Crystal & Space group & Theory & Result \\
\hline
inverse perovskite Ba$_{3}$SiO & - & r2SCAN+rVV10 & average Ba Bader charge 1.21 e; average Si Bader charge -2.16 e; average O Bader charge -1.48 e \\
YRu$_{2}$SiP & I4mm & r²SCAN & average Y Bader charge 1.77 e; average Ru Bader charge -0.74 e; average Si Bader charge 0.48 e; average P Bader charge -0.77 e \\
V$_{6}$NiAu & Pm$\bar{3}$ & r²SCAN & average V Bader charge 0.59 e; average Ni Bader charge -1.43 e; average Au Bader charge -2.09 e \\
MgGa$_{2}$ & Pbam & r²SCAN & average Mg Bader charge 1.57 e; average Ga Bader charge -0.78 e \\
Li$_{5}$Au$_{5}$Ge$_{2}$ & R$\bar{3}$m & r²SCAN & average Li Bader charge 0.88 e; average Au Bader charge -0.91 e; average Ge Bader charge 0.08 e \\
SrNb$_{4}$Se$_{8}$ & C2/m & r2SCAN+rVV10 & average Sr Bader charge 1.54 e; average Nb Bader charge 1.49 e; average Se Bader charge -0.94 e \\
ThFe$_{2}$Ge$_{2}$ & I4/mmm & r²SCAN & average Th Bader charge 1.72 e; average Fe Bader charge 0.08 e; average Ge Bader charge -0.94 e \\
Hf$_{3}$CoIn & P2$_{1}$/m & r²SCAN & average Hf Bader charge 0.91 e; average Co Bader charge -1.81 e; average In Bader charge -0.91 e \\